Calculated properties

crystal & space group & system & functional & result \\
\hline
intermetallic TiCr₂ & Fd3̄m & point defect Sc(Ti), 1 in 8 & HSE06 & electronic DOS in a window of about ±0.4 eV centered on the Fermi energy 0.451 states/eV per atom \\
ZrSnS4 & Imma & (110) surface, 7.7 Å film & rSCAN & ionization energy 6.49 eV \\